{"compound": "WSSe", "system": "isolated sheet, in-plane strain: +1.5%, biaxial", "method": "PBE", "remark": "doubtful", "electron affinity χ [eV]": 4.32}
{"compound": "Sb2SeTe2", "system": "sheet", "method": "r²SCAN", "remark": "doubtful", "electron affinity χ [eV]": 4.64}
{"compound": "SnGeS2", "system": "isolated sheet", "method": "PBE", "remark": "doubtful", "electron affinity χ [eV]": 3.66}
{"compound": "ZrSnS4", "system": "sheet", "method": "HSE06@PBE", "electron affinity χ [eV]": 6.08}
{"compound": "Ga3TeS2", "system": "isolated sheet, uniaxial strain of +3% in the sheet plane, transverse to the shortest primitive vector", "method": "PBE", "electron affinity χ [eV]": 4.17}
{"compound": "lithium aluminium chloride", "system": "isolated sheet, fixed LiGaCl4 cell", "method": "HSE06", "electron affinity χ [eV]": 2.78}
{"compound": "Mo2Se2STe", "system": "isolated sheet", "method": "rSCAN", "remark": "doubtful", "electron affinity χ [eV]": 3.64}
{"compound": "Ge2MoCrTe6", "system": "isolated sheet, uniaxial strain of +2% in the sheet plane, transverse to the shortest primitive vector", "method": "PBE", "electron affinity χ [eV]": 4.79}
{"compound": "thallium thiogallate", "system": "isolated sheet, in-plane strain: +2%, biaxial", "method": "HSE06@PBE", "remark": "doubtful", "electron affinity χ [eV]": 5.27}
{"compound": "GeBiSbS4", "system": "isolated sheet", "method": "PBEsol", "remark": "doubtful", "electron affinity χ [eV]": 5.98}
{"compound": "CdGeBr6", "system": "isolated sheet", "method": "r²SCAN", "electron affinity χ [eV]": 5.40}
{"compound": "CdSn5O6", "system": "isolated sheet", "method": "TPSS", "remark": "doubtful", "electron affinity χ [eV]": 3.07}